Simulation summary

At the r²SCAN level, SiC (P63mc, No. 186) (4H phase, isotropic tensile stress) shows a distance between the Si-C neighbours that the load stretches most (at 10% mean linear strain) of 2.093 Å, a distance between the Si-C neighbours that the load stretches most (at 12% mean linear strain) of 2.136 Å, a distance between the Si-C neighbours that the load stretches most (at 14% mean linear strain) of 2.181 Å, a distance between the Si-C neighbours that the load stretches most (at 16% mean linear strain) of 2.237 Å and a distance between the Si-C neighbours that the load stretches most (at 18% mean linear strain) of 2.285 Å.